Calculations on monoclinic NbAs2(001)/tetragonal Ga2AsP(100) [zincblende (110)] with r2SCAN+rVV10 with HSE06 band edges (remark: this method failed a lab check: a barrier's change between two metals on one substrate) yield an n-SBH of 1.31 eV and a p-SBH of 0.452 eV.